{"compound": "dissociative ionization of gas-phase AlH(NCO) by electron impact to give Al(NCO)⁺ + H + 2e⁻", "method": "PBE0-D3(BJ)//ωB97X-D3(BJ)", "remark": "not checked against measurements", "thermodynamic threshold (T = 0 K) [eV]": 10.63}
{"compound": "the gas-phase dissociative ionization e⁻ + GaCl(PH3) → GaCl + PH3⁺ + 2 e⁻", "method": "B2GP-PLYP-D3(BJ)//ωB97X-D3(BJ)", "remark": "not checked against measurements", "thermodynamic threshold (T = 0 K) [eV]": 9.86}
{"compound": "gas-phase dissociative ionization e⁻ + Ta(tBu)F4 → Ta(tBu)F3 + F⁺ + 2 e⁻", "method": "PBE0-D3(BJ)//ωB97X-D3(BJ)", "remark": "not checked against measurements", "thermodynamic threshold (T = 0 K) [eV]": 23.38}
{"compound": "dissociation of an isolated HfOCl₂ molecule into HfCl₂ and O⁻ upon capture of a free electron", "method": "PBE0-D3(BJ)//ωB97X-D3(BJ)", "remark": "not checked against measurements", "thermodynamic threshold (T = 0 K) [eV]": 5.79}
{"compound": "dissociative ionization of gaseous TaCl₄(OAc) by electron impact to give TaCl₄, rearranged OAc⁺ and 2 outgoing electrons", "method": "PBE0-D3(BJ)//ωB97X-D3(BJ)", "remark": "not checked against measurements", "thermodynamic threshold (T = 0 K) [eV]": 12.01}
{"compound": "the gas-phase dissociative ionization e⁻ + SnClBr → SnCl + Br⁺ + 2 e⁻", "method": "CCSD(T)//ωB97X-D3(BJ)", "remark": "not checked against measurements", "thermodynamic threshold (T = 0 K) [eV]": 15.01}
{"compound": "dipolar dissociation (DD) channel e⁻ + SiHBr₂ → H⁻ + [SiBr₂]⁺ + e⁻ (gas phase)", "method": "PBE0-D3(BJ)//ωB97X-D3(BJ)", "remark": "not checked against measurements", "thermodynamic threshold (T = 0 K) [eV]": 10.60}
{"compound": "gas-phase ion-pair formation e⁻ + As(OMe) → As⁻ + OCH3⁺ (rearranged) + e⁻", "method": "B2GP-PLYP-D3(BJ)//ωB97X-D3(BJ)", "remark": "not checked against measurements", "thermodynamic threshold (T = 0 K) [eV]": 9.19}
{"compound": "gas-phase dissociative electron attachment e⁻ + Mo(NtBu)F → Mo(NtBu) + F⁻", "method": "r2SCAN-D4//ωB97X-D3(BJ)", "remark": "not checked against measurements; a ground state's spin is unsure", "thermodynamic threshold (T = 0 K) [eV]": 3.38}
{"compound": "gas-phase ion-pair formation e⁻ + Mo(CO)3(PMe3) → Mo(CO)3⁻ + PMe3⁺ + e⁻", "method": "PBE0-D3(BJ)//ωB97X-D3(BJ)", "remark": "not checked against measurements", "thermodynamic threshold (T = 0 K) [eV]": 8.15}
{"compound": "gas-phase ion-pair formation e⁻ + SbCl2(OEt) → SbCl(OEt)⁺ + Cl⁻ + e⁻", "method": "CCSD(T)//ωB97X-D3(BJ)", "remark": "not checked against measurements", "thermodynamic threshold (T = 0 K) [eV]": 7.51}
{"compound": "gas-phase electron-impact dissociative ionization GaBr₃ + e⁻ → Br⁺ + GaBr₂ + 2e⁻", "method": "ωB97M-V//ωB97X-D3(BJ)", "remark": "not checked against measurements", "thermodynamic threshold (T = 0 K) [eV]": 15.10}